Calculated properties

## substitutional B on Si site 2 of plane 5, with 4 Si nearest neighbors, in sample 10 of an amorphous Ti0.50Si0.50 contact to Si
r2SCAN (VASP, unrelaxed, k points: 4) results
segregation energy ΔE_seg vs. bulk: -0.36 eV
electron SBH shift: 1.118 eV

## Si hopping along Si⁰-Si²⁺-O at a Si(110)/SiO2 interface, model G (entry 40: Si-Si 2.35 Å, Si-O-Si 145°) at -3.0% strain
HSE06 hybrid DFT results
formation energy with respect to the atom in crystalline silicon: 2.69 eV

## Mo Σ9(221) GB (form II)
r2SCAN (our DFT code, on a learned potential's structure, cutoff ev: 500, lead ang: 30, mesh ang: 28, transmission mesh ang: 130) results
specific resistance: 0.943 fΩ m²

## sample 3 of the interface between amorphous Ti0.50(Si,Ge)0.50 and the underlying Si0.5Ge0.5 with Al-for-Ge substitution in the film (site 13, adjacent to 8 Ti and 1 Si)
HSE06+SOC results
segregation energy ΔE_seg vs. bulk: -0.17 eV
electron SBH shift: -0.02 eV

## oxygen on Ir(111), after 30 L of O2 at 400 K
kinetic Monte Carlo on BEEF-vdW (VASP) results
O coverage: 0.52 ML

## O hopping along Si⁰-Si²⁺-O at a Si(001)/SiO2 interface, model A (entry 12: Si-Si 2.33 Å, Si-O-Si 138°)
r2SCAN (VASP, relaxed, arrangements: 3) results
formation energy with respect to the atom in crystalline silicon: -0.49 eV

## As_Si defect coordinated to 3 Ge and 1 Si at site 1 in plane 1 of Si0.5Ge0.5/a-Ti0.50(Si,Ge)0.50 junction sample 15
r2SCAN meta-GGA results
dopant-induced volume change ΔV: 1.94 Å3
remaining energy difference once the dopant is removed: 0.00081 eV
abs(ΔV) remaining after removal of the dopant: 0.036 Å3

## a Σ27(115) grain boundary in Ir with B in hole 1 and S for its roomy atom and Si for its tight atom
PET-MAD (a learned potential) results
segregation energy per defect: -1.35 eV
grain boundary energy per unit area: -0.2 J/m²
grain-boundary free volume: 1.23 Å